Computed values

Ge1 K2 Te4 Zn1 [I-42m, #121] | r²SCAN | magnetic moment: 0.00 μB per atom
Ag2 Co1 Cu1 O4 [P2/m, #10] | r2SCAN+U+rVV10 | largest atomic moment: 0.94 μB | magnetisation: 0.00 T | lead of parallel spins over the best other order: -37 meV per magnetic atom
Mo1 N2 Zr1 [P6<sub>3</sub>/mmc, #194] | r²SCAN | bulk modulus: 289 GPa
Cs1 La1 Se2 [R-3m, #166] | r²SCAN | shear modulus: 19 GPa | Young's modulus: 48 GPa
Ce7 O16 Zr1 [P4/mmm, #123] | r²SCAN | bulk modulus: 198 GPa
Er2 Mg2 Ru1 [I4/mmm, #139] | r²SCAN | bulk modulus: 58 GPa
Br4 Cl3 Nb3 S1 [P3m1, #156] | r2SCAN+rVV10 | magnetic moment: 0.00 μB per atom
Mg1 Ni4 O8 [R-3m, #166], temperature: 300, mass of: Mg, mass: 58.7 | Boltzmann equation in r2SCAN+U, with Mg's mass set to 58.7 (remark: without scattering by spins) | lattice thermal conductivity along b at 300 K by the Boltzmann equation in r2SCAN+U, with one element's mass changed: 34.58 W/(m K) | lattice thermal conductivity along c at 300 K by the Boltzmann equation in r2SCAN+U, with one element's mass changed: 11.70 W/(m K)